MnPd3O6 in P2/m was studied in r2SCAN+U (remark: the magnetic order is undecided), where its net magnetic moment equals 0.3 μB per atom.
Within DFT (r2SCAN), Sc3GaN in Pm-3m is found to have a net magnetic moment of 0.0 μB per atom.
CuVO(SeO₃)₂ in P2₁/c was studied in r2SCAN+U, where its net magnetic moment equals 0.0 μB per atom.
Within r2SCAN+D4, TiTeSe in C2/m is found to have a net magnetic moment of 0.0 μB per atom.